Calculated properties

GGA-PBEsol predicts that Cd<sub>2</sub>Zn<sub>2</sub>S<sub>3</sub>Se (P3m1) (at the lattice parameters of Mg<sub>2</sub>Zn<sub>2</sub>S<sub>3</sub>Se) (remark: without LO-TO splitting) has a highest-frequency Γ mode without LO–TO splitting of 354 cm^-1.
GGA-PBEsol gives NpNi2 (Fd-3m) a density of states N(E) averaged over approximately E<sub>F</sub> ± 0.2 eV of 1.999 states/eV per atom, a spin polarization near E<sub>F</sub> of 65.20 % and a maximum spin magnetic moment on a single atom of 3.333 μB.